Computed values

Formula  Symmetry  Case  Functional  Remark  Result  lab value
tetragonal MgPbZn<sub>2</sub>Te<sub>4</sub>  P-4m2, no. 115  -  PBE+D3  -  formation energy -0.37 eV per atom  -
rhombohedral lithium bismuthate (LiBiO<sub>3</sub>)  R-3c, no. 167  lattice parameters set to LiNbO<sub>3</sub> values  SevenNet-0 (machine-learned potential)  -  elastic constant C44 64.43 GPa  -
tetragonal perovskite BTO  -  uniaxial [001] strain of +1.6%  PBE  -  theoretical band gap 1.77 eV  unstrained BaTiO3 (tetragonal, P4mm): band gap = 3.3 eV
Ba2InSbSe5  Cmc21  +1.5% biaxial strain in the (001) plane  LDA  -  hole mass (harmonic mean over directions) 0.576 m_e; energy relative to the unstrained cell 2.439 meV/atom; mean in-plane stress, positive in tension 0.926 GPa  -
monoclinic Mg<sub>2</sub>HgIn<sub>2</sub>Bi  Pm, no. 6  -  MACE-MPA-0 (machine-learned potential)  -  formation energy -0.07 eV per atom  -
Sn3GeSi2N8  Pm  at 2 GPa  r2SCAN  -  volume 13.3 Å³ per atom  -
cubic MnFe<sub>2</sub>Si  Fm-3m, no. 225  uniaxial [111] strain of +2.4%  PBEsol  -  magnetic moment 0.75 μB per atom  unstrained MnFe2Si (L2_1, Fm-3m): saturation moment per atom = 0.583 μB
orthorhombic Ba<sub>2</sub>ZrTiO<sub>6</sub>  Amm2, no. 38  uniaxial [100] strain of -1%  PBE  -  electron effective mass 0.72 electron masses  -
monoclinic Pb<sub>3</sub>GeTeSe<sub>3</sub>  Cm, no. 8  -  MACE-MPA-0 (machine-learned potential)  without LO-TO splitting  highest zone-center phonon 159 cm⁻¹  -
cubic Ba<sub>2</sub>ZrSnO<sub>6</sub>  Fm-3m, no. 225  at 4 GPa  PET-OMat-S (machine-learned potential)  -  volume 14.5 Å³ per atom  -
orthorhombic Ga<sub>2</sub>AlAs<sub>3</sub>  Imm2, no. 44  (001) in-plane biaxial strain of +1.6%  PBEsol  -  lattice constant a 4.092 Å; lattice constant b 12.27 Å; lattice constant c 5.591 Å; density 4.630 g/cm³; mean distance to the nearest neighbour 2.474 Å; shortest distance from Al to its first shell of neighbours 2.471 Å  -
MnNiBr4  P4/nbm  -  PBEsol  doubtful  largest spin moment on one atom 4.403 μB  -
hexagonal WMoTe<sub>4</sub>  P-6m2, no. 187  (0001) in-plane biaxial strain of +0.5%  optB88-vdW  -  electron effective mass 0.85 electron masses  -
YPbPS  P4/mmm  +1.2% biaxial strain in the (001) plane  r2SCAN  -  volume 25.0 Å³ per atom  -
orthorhombic Ge<sub>3</sub>HfO<sub>8</sub>  Immm, no. 71  uniaxial [010] strain of -1.5%  PBEsol  -  longest distance from O to its first shell of neighbours 2.038 Å; mean transverse strain 0.295 %  -
Pt2WGa  Fm-3m  -  PBEsol  -  density 17.43 g/cm³; mean distance to the nearest neighbour 2.711 Å; lattice constant a 6.260 Å; mean distance from the W site to its 8 nearest neighbours 2.711 Å  -